Ba7SiN6 (space group Pbcn, no. 60)
functional: r2SCAN meta-GGA
formation enthalpy: -0.8 eV/atom

BiRb2CsBr6 (space group P2_1/c, no. 14)
functional: r²SCAN+rVV10
formation enthalpy: -1.6 eV/atom

InPdRhTi (space group F-43m, no. 216)
functional: r2SCAN meta-GGA
formation enthalpy: -0.7 eV/atom

CsAgBe2Cl6 (space group C2/c)
functional: r²SCAN+rVV10
formation enthalpy: -1.6 eV/atom

FeAsO2Cl (space group P21/m)
functional: r²SCAN+U
formation enthalpy: -1.3 eV/atom

Ru5HfSc4 (space group P4/mmm, no. 123)
functional: r2SCAN meta-GGA
formation enthalpy: -0.6 eV/atom

BiSnAg6 (space group P-6m2, no. 187)
functional: r2SCAN meta-GGA
formation enthalpy: 0.1 eV/atom

Ni4AgS8 (space group F-43m, no. 216)
functional: r2SCAN meta-GGA
formation enthalpy: -0.3 eV/atom